Compound	System	Theory	Remark	e²qQ/h of ¹³⁷Ba [MHz]	Spin density integrated over the atom's Voronoi cell [electrons]
monoclinic HfO<sub>2</sub>	complex of barium replacing hafnium and sulfur replacing oxygen, charge -1, spin 1/2, on the O site with 3 Hf at a mean 2.08 Å, about C1 symmetry, nucleus: Ba with 6 O at 2.36 to 2.61 Å and 1 S at 2.97 Å, part of the defect, 2.97 Å from the atom with the most spin	r2SCAN on HSE06 geometries	this charge is never the stable one	106	0.025